Crystal  Space group  Case  Functional  Remark  Highest phonon wavenumber at q = 0 (without LO–TO splitting) [cm^-1]
Ag₂ZnPbSe₄  #82  -  LDA  without LO-TO splitting  215
La₂Te₂S  #166  -  vdW-DF2  without LO-TO splitting  198
Sc₂Co₂Al  #71  -  MACE-MPA-0 (machine-learned potential)  without LO-TO splitting  332
fluorite-type PtAl2  Fm-3m  -2.4% uniaxial strain along [001]  MEAM (force field)  without LO-TO splitting  423
SrCaYAgSe4  P2/m  -0.8% biaxial strain in the (001) plane  PBEsol  without LO-TO splitting  234
Ti3Ta3Si4  Amm2  -  PET-OMAD-S (machine-learned potential)  without LO-TO splitting  477
VRhSb  F-43m  at 7.5 GPa  r2SCAN  without LO-TO splitting  237
hexagonal MnCoGe  #194  -  HSE06  without LO-TO splitting  267
Cu4AlGaS6  Cm  +2.4% biaxial strain in the (001) plane  PET-OMAD-S (machine-learned potential)  without LO-TO splitting  416
Na₂In₂TeSe₃  #5  constrained to the Ag₂In₂TeSe₃ lattice  HSE06  without LO-TO splitting  238
In₂Al₂NP₃  #25  -1.5% strain applied along the [010] axis  GFN1-xTB (tight binding)  without LO-TO splitting  460
PtNiGe₂Si₂  #166  +2.4% strain applied along the [0001] axis  MACE-MPA-0 (machine-learned potential)  without LO-TO splitting  254
PdSn  P63/mmc  -  r2SCAN  without LO-TO splitting  210
SnPtS2Te2  P3m1  -  HSE06+D3(BJ)  without LO-TO splitting  309
SbNO  #9  biaxially strained by +1% in the (001) plane  BEEF-vdW  without LO-TO splitting  812
Ag₂ZnSiS₄  #7  -  PBEsol  without LO-TO splitting  505